r2SCAN+rVV10 run on Mo(110) surface with a 1/2 ML (2×1) oxygen overlayer in threefold sites, surface O atom (bonded to 3 Mo, and to Hf of the adsorbate; 0.1 Å above the adsorbate-free surface's top heavy atom; one of 2 alike) beside intact adsorbed HfF4, θ = 0.89 nm⁻² finished: shortest bond length O-Mo = 2.04 Å, longest bond length O-Mo = 2.15 Å, bond length O-Hf (to the adsorbate) = 2.24 Å